Formula & Symmetry & System & Functional & Work function Φ [eV] \\
\hline
Ti2Mo2CN & Imm2 & (010) surface, 8.4 Å film & LDA & 4.12 \\